We ran scalar-relativistic r2SCAN on an isolated pair of neutral S and Sb atoms (lowest electronic state found, the interaction energy over the bare nuclei's repulsion) (remark: not checked against measurements) and found that its screening function at r = 0.6 Å is 0.0453, its screening function at r = 0.7 Å is 0.0317, its screening function at r = 0.8 Å is 0.0220, its screening function at r = 0.9 Å is 0.0157, its screening function at r = 1 Å is 0.0115 and its screening function at r = 1.1 Å is 0.00845.

We ran scalar-relativistic r2SCAN on a pair of neutral Ne and Cr atoms in vacuum (lowest-energy state found, ratio of the interatomic potential to the unscreened nuclear repulsion) (remark: not checked against measurements) and found that its screening function at r = 0.9 Å is 0.0186, its screening function at r = 1 Å is 0.0138, its screening function at r = 1.1 Å is 0.00969, its screening function at r = 1.2 Å is 0.00671, its screening function at r = 1.3 Å is 0.00462 and its screening function at r = 1.4 Å is 0.00321.

When a pair of neutral Na and Pt atoms in vacuum (lowest-energy state found, ratio of the interatomic potential to the unscreened nuclear repulsion) is calculated with scalar-relativistic r2SCAN (remark: not checked against measurements; lacks spin-orbit coupling, which matters here), the screening function at r = 1.5 Å is 0.00111, the screening function at r = 1.6 Å is 0.000694, the screening function at r = 1.8 Å is 0.000186, the screening function at r = 2 Å is -0.000118 and the screening function at r = 2.2 Å is -0.000339.

We ran scalar-relativistic r2SCAN on a pair of neutral Cl and Ti atoms in vacuum (lowest-energy state found, ratio of the interatomic potential to the unscreened nuclear repulsion) (remark: not checked against measurements) and found that its screening function at r = 0.2 Å is 0.271, its screening function at r = 0.25 Å is 0.218, its screening function at r = 0.3 Å is 0.173, its screening function at r = 0.35 Å is 0.138, its screening function at r = 0.4 Å is 0.112 and its screening function at r = 0.45 Å is 0.0919.

When a pair of neutral P and Co atoms in vacuum (lowest-energy state found, ratio of the interatomic potential to the unscreened nuclear repulsion) is calculated with scalar-relativistic r2SCAN (remark: not checked against measurements; r2SCAN's free Co atom has a configuration that isn't the lowest in CCSD(T)), the screening function at r = 1.4 Å is 0.00137, the screening function at r = 1.5 Å is 0.000591, the screening function at r = 1.6 Å is 2.87e-05, the screening function at r = 1.8 Å is -0.000652 and the screening function at r = 2 Å is -0.000926.

When a pair of neutral Pd and W atoms in vacuum (lowest-energy state found, ratio of the interatomic potential to the unscreened nuclear repulsion) is calculated with scalar-relativistic r2SCAN (remark: not checked against measurements), the screening function at r = 0.4 Å is 0.0626, the screening function at r = 0.45 Å is 0.0487, the screening function at r = 0.5 Å is 0.0382, the screening function at r = 0.6 Å is 0.0246, the screening function at r = 0.7 Å is 0.0164 and the screening function at r = 0.8 Å is 0.0109.

When an isolated pair of neutral B and Mn atoms (lowest electronic state found, the interaction energy over the bare nuclei's repulsion) is calculated with scalar-relativistic r2SCAN (remark: not checked against measurements), the screening function at r = 1.4 Å is 2.05e-05, the screening function at r = 1.5 Å is -0.000802 and the screening function at r = 1.6 Å is -0.00147.

When an isolated pair of neutral O and Cs atoms (lowest electronic state found, the interaction energy over the bare nuclei's repulsion) is calculated with scalar-relativistic r2SCAN (remark: not checked against measurements), the screening function at r = 0.5 Å is 0.0685, the screening function at r = 0.6 Å is 0.0470, the screening function at r = 0.7 Å is 0.0335, the screening function at r = 0.8 Å is 0.0240, the screening function at r = 0.9 Å is 0.0167 and the screening function at r = 1 Å is 0.0111.

We ran scalar-relativistic r2SCAN on a pair of neutral V and Rh atoms in vacuum (lowest-energy state found, ratio of the interatomic potential to the unscreened nuclear repulsion) (remark: not checked against measurements; r2SCAN's free V atom has a configuration that isn't the lowest in CCSD(T)) and found that its screening function at r = 0.9 Å is 0.0105, its screening function at r = 1 Å is 0.00690, its screening function at r = 1.1 Å is 0.00445, its screening function at r = 1.2 Å is 0.00276, its screening function at r = 1.3 Å is 0.00159 and its screening function at r = 1.4 Å is 0.000799.

When a pair of neutral La and Bi atoms in vacuum (lowest-energy state found, ratio of the interatomic potential to the unscreened nuclear repulsion) is calculated with scalar-relativistic r2SCAN (remark: not checked against measurements), the screening function at r = 0.9 Å is 0.00812, the screening function at r = 1 Å is 0.00580 and the screening function at r = 1.1 Å is 0.00419.

We ran scalar-relativistic r2SCAN on a pair of neutral O and Hf atoms in vacuum (lowest-energy state found, ratio of the interatomic potential to the unscreened nuclear repulsion) (remark: not checked against measurements) and found that its screening function at r = 0.5 Å is 0.0508, its screening function at r = 0.6 Å is 0.0332 and its screening function at r = 0.7 Å is 0.0214.

We ran scalar-relativistic r2SCAN on a pair of neutral Pd and Lu atoms in vacuum (lowest-energy state found, ratio of the interatomic potential to the unscreened nuclear repulsion) (remark: not checked against measurements) and found that its screening function at r = 0.35 Å is 0.0805, its screening function at r = 0.4 Å is 0.0628, its screening function at r = 0.45 Å is 0.0491, its screening function at r = 0.5 Å is 0.0382, its screening function at r = 0.6 Å is 0.0243 and its screening function at r = 0.7 Å is 0.0160.

We ran scalar-relativistic r2SCAN on an isolated pair of neutral Mg and Bi atoms (lowest electronic state found, the interaction energy over the bare nuclei's repulsion) (remark: not checked against measurements) and found that its screening function at r = 0.25 Å is 0.164, its screening function at r = 0.3 Å is 0.127, its screening function at r = 0.35 Å is 0.100, its screening function at r = 0.4 Å is 0.0803, its screening function at r = 0.45 Å is 0.0648 and its screening function at r = 0.5 Å is 0.0526.

When a pair of neutral K and Y atoms in vacuum (lowest-energy state found, ratio of the interatomic potential to the unscreened nuclear repulsion) is calculated with scalar-relativistic r2SCAN (remark: not checked against measurements), the screening function at r = 1.2 Å is 0.00736, the screening function at r = 1.3 Å is 0.00559, the screening function at r = 1.4 Å is 0.00426, the screening function at r = 1.5 Å is 0.00325, the screening function at r = 1.6 Å is 0.00247 and the screening function at r = 1.8 Å is 0.00141.

We ran scalar-relativistic r2SCAN on an isolated pair of neutral Na and La atoms (lowest electronic state found, the interaction energy over the bare nuclei's repulsion) (remark: not checked against measurements) and found that its screening function at r = 0.2 Å is 0.239, its screening function at r = 0.25 Å is 0.184, its screening function at r = 0.3 Å is 0.146, its screening function at r = 0.35 Å is 0.118, its screening function at r = 0.4 Å is 0.0947 and its screening function at r = 0.45 Å is 0.0768.

We ran scalar-relativistic r2SCAN on a pair of neutral Ge and Rb atoms in vacuum (lowest-energy state found, ratio of the interatomic potential to the unscreened nuclear repulsion) (remark: not checked against measurements) and found that its screening function at r = 0.7 Å is 0.0244, its screening function at r = 0.8 Å is 0.0165, its screening function at r = 0.9 Å is 0.0117, its screening function at r = 1 Å is 0.00849, its screening function at r = 1.1 Å is 0.00627 and its screening function at r = 1.2 Å is 0.00464.

When a pair of neutral Se and Ta atoms in vacuum (lowest-energy state found, ratio of the interatomic potential to the unscreened nuclear repulsion) is calculated with scalar-relativistic r2SCAN (remark: not checked against measurements; lacks spin-orbit coupling, which matters here), the screening function at r = 1.6 Å is 0.000416, the screening function at r = 1.8 Å is -1.62e-05 and the screening function at r = 2 Å is -0.000231.

When an isolated pair of neutral N and Sc atoms (lowest electronic state found, the interaction energy over the bare nuclei's repulsion) is calculated with scalar-relativistic r2SCAN (remark: not checked against measurements), the screening function at r = 0.35 Å is 0.156, the screening function at r = 0.4 Å is 0.129, the screening function at r = 0.45 Å is 0.109, the screening function at r = 0.6 Å is 0.0610, the screening function at r = 0.7 Å is 0.0391 and the screening function at r = 0.8 Å is 0.0245.

When a pair of neutral He and Mo atoms in vacuum (lowest-energy state found, ratio of the interatomic potential to the unscreened nuclear repulsion) is calculated with scalar-relativistic r2SCAN (remark: not checked against measurements), the screening function at r = 2.2 Å is 0.000692, the screening function at r = 2.4 Å is 0.000472, the screening function at r = 2.6 Å is 0.000322, the screening function at r = 2.8 Å is 0.000217 and the screening function at r = 3 Å is 0.000143.

We ran scalar-relativistic r2SCAN on a pair of neutral Ge and Nb atoms in vacuum (lowest-energy state found, ratio of the interatomic potential to the unscreened nuclear repulsion) (remark: not checked against measurements) and found that its screening function at r = 0.3 Å is 0.132, its screening function at r = 0.35 Å is 0.104, its screening function at r = 0.4 Å is 0.0823, its screening function at r = 0.45 Å is 0.0664, its screening function at r = 0.5 Å is 0.0546 and its screening function at r = 0.6 Å is 0.0349.

When a pair of neutral Na and Cl atoms in vacuum (lowest-energy state found, ratio of the interatomic potential to the unscreened nuclear repulsion) is calculated with scalar-relativistic r2SCAN (remark: not checked against measurements), the screening function at r = 0.4 Å is 0.135, the screening function at r = 0.45 Å is 0.116, the screening function at r = 0.5 Å is 0.0971, the screening function at r = 0.6 Å is 0.0651, the screening function at r = 0.7 Å is 0.0444 and the screening function at r = 0.8 Å is 0.0313.

When a pair of neutral Lu and W atoms in vacuum (lowest-energy state found, ratio of the interatomic potential to the unscreened nuclear repulsion) is calculated with scalar-relativistic r2SCAN (remark: not checked against measurements), the screening function at r = 0.4 Å is 0.0528, the screening function at r = 0.45 Å is 0.0414, the screening function at r = 0.5 Å is 0.0324, the screening function at r = 0.6 Å is 0.0198, the screening function at r = 0.7 Å is 0.0123 and the screening function at r = 0.8 Å is 0.00793.

When a pair of neutral Co and Zr atoms in vacuum (lowest-energy state found, ratio of the interatomic potential to the unscreened nuclear repulsion) is calculated with scalar-relativistic r2SCAN (remark: not checked against measurements; r2SCAN's free Co atom has a configuration that isn't the lowest in CCSD(T); r2SCAN's free Zr atom has a configuration that isn't the lowest in CCSD(T)), the screening function at r = 1.5 Å is 0.000256, the screening function at r = 1.6 Å is -2.66e-05 and the screening function at r = 1.8 Å is -0.000286.

We ran scalar-relativistic r2SCAN on a pair of neutral Cl and K atoms in vacuum (lowest-energy state found, ratio of the interatomic potential to the unscreened nuclear repulsion) (remark: not checked against measurements) and found that its screening function at r = 0.15 Å is 0.363, its screening function at r = 0.2 Å is 0.278, its screening function at r = 0.25 Å is 0.222, its screening function at r = 0.3 Å is 0.183, its screening function at r = 0.35 Å is 0.148 and its screening function at r = 0.4 Å is 0.120.